With r2SCAN+U+rVV10, we obtain for Na3Tl3NiBr8 (R-3m) an electron effective mass mn* (density of states) of 4.5 mₑ, an effective density of states in the conduction band at 300 K of 2.4e+20 cm⁻³, an energy distance to the next-lowest conduction band with the same spin orientation of 0.00 eV, a mh* of 0.78 mₑ, a hole density-of-states effective mass of 1.1 mₑ and an effective density of states in the valence band at 300 K of 2.9e+19 cm⁻³.

Calculations on C26H39Cl2N2O4Y (C2) with r2SCAN+rVV10 yield an electron effective mass mn* (density of states) of 16 mₑ, an effective density of states in the conduction band at 300 K of 1.7e+21 cm⁻³, a CB1–CB2 separation of 0.40 eV, a hole density-of-states effective mass of 14 mₑ, an effective density of states in the valence band at 300 K of 1.4e+21 cm⁻³ and an energy offset between the first and second valence bands of 0.44 eV.

With r2SCAN+rVV10, we obtain for PuHg2CsBr8 (P-1) an electron effective mass mn* (density of states) of 5.3 mₑ, an effective density of states in the conduction band at 300 K of 3e+20 cm⁻³, an energy distance to the next-lowest conduction band with the same spin orientation of 0.02 eV, a separation between the spin-up and spin-down conduction band minima of 0.13 eV, a hole density-of-states effective mass of 18 mₑ and an effective density of states in the valence band at 300 K of 1.9e+21 cm⁻³.

Calculations on Zn2BiNaF8 (Cmmm) with r2SCAN yield an electron effective mass mn* (density of states) of 1.4 mₑ, an effective density of states in the conduction band at 300 K of 4.3e+19 cm⁻³, a CB1–CB2 separation of 1.30 eV, a mh* of 2.1 mₑ, a hole density-of-states effective mass of 3.6 mₑ and an effective density of states in the valence band at 300 K of 1.7e+20 cm⁻³.

Calculations on TiK2O2S (C2/c) with r2SCAN yield an electron effective mass mn* (density of states) of 3.3 mₑ, an effective density of states in the conduction band at 300 K of 1.5e+20 cm⁻³, a CB1–CB2 separation of 0.11 eV, a mh* of 1.7 mₑ, a hole density-of-states effective mass of 4.0 mₑ and an effective density of states in the valence band at 300 K of 2e+20 cm⁻³.

Calculations on MoGaO3 (C2/c) with r2SCAN+U yield an electron effective mass mn* (density of states) of 0.44 mₑ, an effective density of states in the conduction band at 300 K of 7.2e+18 cm⁻³, an energy distance to the next-lowest conduction band with the same spin orientation of 0.92 eV, a mh* of 8.6 mₑ, a hole density-of-states effective mass of 8.6 mₑ and an effective density of states in the valence band at 300 K of 6.3e+20 cm⁻³.

With r2SCAN+rVV10, we obtain for SnRbBr2F (P21/m) an electron effective mass mn* (density of states) of 0.68 mₑ, an effective density of states in the conduction band at 300 K of 1.4e+19 cm⁻³, a CB1–CB2 separation of 0.31 eV, a mh* of 1.1 mₑ, a hole density-of-states effective mass of 1.7 mₑ and an effective density of states in the valence band at 300 K of 5.6e+19 cm⁻³.

With r2SCAN+U, we obtain for Fe3CuCs2F12 (P-1) an electron effective mass mn* (density of states) of 7.8 mₑ, an effective density of states in the conduction band at 300 K of 5.5e+20 cm⁻³, an energy distance to the next-lowest conduction band with the same spin orientation of 0.47 eV, a separation between the spin-up and spin-down conduction band minima of 0.36 eV, a mh* of 27 mₑ and a hole density-of-states effective mass of 13 mₑ.

Calculations on Ir4Sr7O19 (P-1) with r2SCAN yield an electron effective mass mn* (density of states) of 16 mₑ, an effective density of states in the conduction band at 300 K of 1.5e+21 cm⁻³, an energy distance to the next-lowest conduction band with the same spin orientation of 0.00 eV, a mh* of 24 mₑ, a hole density-of-states effective mass of 12 mₑ and an effective density of states in the valence band at 300 K of 1.1e+21 cm⁻³.

With r2SCAN+rVV10, we obtain for YBa3Sb3 (C2/c) an electron effective mass mn* (density of states) of 0.66 mₑ, an effective density of states in the conduction band at 300 K of 1.3e+19 cm⁻³, a CB1–CB2 separation of 0.36 eV, a mh* of 0.23 mₑ, a hole density-of-states effective mass of 0.24 mₑ and an effective density of states in the valence band at 300 K of 3e+18 cm⁻³.

With r2SCAN, we obtain for Cu2TbGdO2Te2 (P4mm) an electron effective mass mn* (density of states) of 5.6 mₑ, an effective density of states in the conduction band at 300 K of 3.4e+20 cm⁻³, an energy distance to the next-lowest conduction band with the same spin orientation of 0.00 eV, a mh* of 0.53 mₑ, a hole density-of-states effective mass of 2.7 mₑ and an effective density of states in the valence band at 300 K of 1.1e+20 cm⁻³.

With r2SCAN+U, we obtain for Ca2FeAl2Si3O13H (P21/m) an electron effective mass mn* (density of states) of 28 mₑ, an effective density of states in the conduction band at 300 K of 3.8e+21 cm⁻³, an energy distance to the next-lowest conduction band with the same spin orientation of 0.00 eV, a mh* of 19 mₑ, a hole density-of-states effective mass of 8.7 mₑ and an effective density of states in the valence band at 300 K of 6.5e+20 cm⁻³.